{"formula": "CdCs₂Se₃SnTe", "sg": "Cm", "case": "constrained to the Cs₂ZnSnTeSe₃ lattice", "xc": "DFT (r2SCAN)", "calculated band gap [eV]": 2.00}
{"formula": "epsilon1-Cu3Ge", "sg": "Pmmn", "xc": "WC", "mean density of states in a window of roughly ±0.4 eV centred on EF [states/eV per atom]": 0.272}
{"formula": "rhombohedral perovskite CuLaO₃", "case": "-2% [0001] uniaxial strain", "xc": "revTPSS", "mean density of states in a window of roughly ±0.2 eV centred on EF [states/eV per atom]": 0.265}
{"formula": "Sr-Mg-Ag-Bi compound Sr₃Mg₂Ag₂Bi₄", "sg": "P3̄m1", "case": "+2.4% equibiaxial strain in (0001)", "xc": "hybrid DFT (HSE06)", "calculated band gap [eV]": 0.00}
{"formula": "lead silicide Pb₃Si₁₃", "sg": "R3m", "case": "+3% [0001] uniaxial strain", "xc": "DFT (r2SCAN)", "strain averaged over the two transverse directions [%]": -0.610}
{"formula": "ClLiO₂", "sg": "Cmcm", "xc": "SevenNet-0 (machine-learned potential)", "remark": "doubtful: it relaxed to a cell whose proportions differ from the given one's by over 8%", "lowest optical phonon frequency at Γ (imaginary shown as negative) [1/cm]": -58.80}
{"formula": "Fe5Al3", "sg": "Cmmm", "xc": "DFT (LDA)", "mean atomic volume [Å3/atom]": 10.8}
{"formula": "Ni-Ag-Al compound NiAgAl₃", "sg": "Cm", "case": "constrained to the NiAgIr₃ lattice", "xc": "OFR2", "mean density of states in a window of roughly ±0.2 eV centred on EF [states/eV per atom]": 0.386}
{"formula": "manganese bismuth oxide MnBiO₄", "sg": "I4₁/amd", "case": "up-down-up-down spin configuration", "xc": "DFT (LDA)", "maximum site-projected spin moment [μ_B]": 1.513, "energy difference ΔE with respect to the FM-initialised solution [meV per Mn atom]": 7.045}
{"formula": "Ta-W-Ir-Co compound TaWIr₃Co₃", "sg": "Amm2", "case": "under 10 GPa", "xc": "DFT (r2SCAN)", "cell parameter a [Å]": 4.273, "b lattice parameter [Å]": 5.348, "unit cell dimension c [Å]": 9.106, "D_calc [g/cm^3]": 17.85, "⟨dNN⟩ [Å]": 2.572, "minimum first-shell distance around W [Å]": 2.544}
{"formula": "Al₄AsP₃S₈Se₈", "sg": "C2", "xc": "hybrid DFT (HSE06)", "calculated minimum direct band gap [eV]": 2.502, "harmonic mean of the directional hole effective masses [m_0]": 1.252}
{"formula": "scandium silver gallium sulfide ScAg₂GaS₄", "sg": "P1", "xc": "DFT (PBEsol)", "mean atomic volume [Å3/atom]": 22.0}
{"formula": "Cu₄Pb₄SSe₄Te", "sg": "P1̄", "case": "+1.2% equibiaxial strain in (100)", "xc": "vdW-DF3-opt2", "elastic strain energy [meV/atom]": 0.548, "mean biaxial stress (tension positive) [GPa]": 0.387}
{"formula": "Fe-Au compound Fe₇Au₉", "sg": "I4/mmm", "xc": "EAM (force field)", "remark": "not the ground state; doubtful: it relaxed to a cell whose proportions differ from the given one's by over 8%; without LO-TO splitting", "highest-frequency Γ mode without LO–TO splitting [1/cm]": 229}
{"formula": "Nb-Co-Pt-Al compound Nb₄CoPtAl₆", "sg": "P3̄m1", "case": "-2.4% equibiaxial strain in (0001)", "xc": "DFT (PBEsol)", "mean atomic volume [Å3/atom]": 14.5}
{"formula": "rocksalt niobium(IV) carbide", "sg": "Fm3̄m", "case": "[110], [001] shear strain component = +2.25%", "xc": "hybrid DFT (HSE06)", "elastic strain energy [meV/atom]": 3.805, "shear stress component [GPa]": 4.614}
{"formula": "CF₃I₃Si", "sg": "C2/m", "case": "under 4.5 GPa", "xc": "r2SCAN+D3(BJ)", "remark": "doubtful", "average electron effective mass [m_0]": 0.84}
{"formula": "Fe-Pd-Ni compound Fe₂PdNi₅", "sg": "Pbam", "case": "+1% equibiaxial strain in (001)", "xc": "DFT (PBEsol)", "net spin moment [μ_B/atom]": 1.18}
{"formula": "Hg₅MgS₂Te₄", "sg": "P3m1", "case": "+1.2% equibiaxial strain in (0001)", "xc": "DFT (r2SCAN)", "elastic strain energy [meV/atom]": 2.097, "mean biaxial stress (tension positive) [GPa]": 0.881}
{"formula": "silver lithium iridium hydride AgLi₂IrH₆", "sg": "P3̄m1", "case": "+0.5% equibiaxial strain in (0001)", "xc": "HSEsol", "calculated minimum direct band gap [eV]": 3.689}
{"formula": "ditin trisulfide (Sn₂S₃)", "sg": "R3̄m", "xc": "DFT (LDA)", "remark": "doubtful: it includes the strain energy of another functional's geometry", "formation energy per atom [eV/atom]": -0.50, "lab value": "Sn2S3 (Pnma): formation enthalpy = -63 kcal/mol (298 K)"}
{"formula": "platinum palladium silicide Pt₆Pd₅Si", "sg": "Cmmm", "xc": "DFT (PBEsol)", "mean atomic volume [Å3/atom]": 14.5}
{"formula": "hexagonal perovskite cesium magnesium trichloride", "xc": "DFT (r2SCAN)", "D_calc [g/cm^3]": 3.087, "⟨dNN⟩ [Å]": 2.726, "cell parameter a [Å]": 7.289, "unit cell dimension c [Å]": 6.162, "average Mg-site bond length (6 nearest neighbors) [Å]": 2.495, "lab value": "density = 3.09 g/cm³ (hexagonal, CsNiCl3 type, single crystal, X-ray density), a = 7.269, c = 6.187 Å (hexagonal, CsNiCl3 type, single crystal, X-ray diffraction)"}
{"formula": "Ga3AlBSb5", "sg": "R3m", "xc": "DFT (LDA)", "mean atomic volume [Å3/atom]": 25.8}